Simulation summary

* La3Rh2Zn4 [C2/m, #12]: DFT-r2SCAN volume-normalised absorption cross-section of a small spherical particle in water over 400–700 nm 18 μm²/μm³, volume-normalised absorption cross-section of a small spherical particle in water over 700–1350 nm 5.5 μm²/μm³
* PtAu2Sn4 [C2/m, #12]: DFT-r2SCAN ε2 at 0.5 eV excluding the intraband (Drude) term 61, ε2 at 0.75 eV excluding the intraband (Drude) term 41, ε2 at 1 eV excluding the intraband (Drude) term 38, ε2 at 1.25 eV excluding the intraband (Drude) term 35, ε2 at 1.5 eV excluding the intraband (Drude) term 28, ε2 at 2 eV excluding the intraband (Drude) term 24